Computed values

With r2SCAN+rVV10, we obtain for a surface W atom (bonded to 10 W, and to Si and Cl of the adsorbate; 0.1 Å above the adsorbate-free surface's top heavy atom) beside reacted SiH3Cl (split into SiH3 (on W) and Cl (on W)) on clean W(110) (adsorbate coverage of 0.88 per nm²) (remark: other products may be lower) a smallest bonded W–W distance of 2.72 angstrom, a longest W–W bond length of 3.24 angstrom, a r(W_surf–Si_ads) of 2.51 angstrom and a r(W_surf–Cl_ads) of 2.60 angstrom.